DFT results

| compound | symmetry | system | theory | remark | result |
|---|---|---|---|---|---|
| FePt2Cu | Pmmm | +2% [010] uniaxial strain, lateral dimensions fixed | GGA-PBEsol | doubtful | elastic strain energy 4.858 meV/atom |
| MgMnO2 | P4/mmm | - | GGA-PBEsol | not the ground state | mean atomic volume 10.1 Å3/atom |